WRh7 [No. 225]
functional: DFT (r2SCAN)
Poisson's ratio (Hill average): 0.262
longitudinal speed of sound in a polycrystal: 6.216 km/s
transverse speed of sound in a polycrystal: 3.531 km/s
elastic Debye temperature: 485.4 K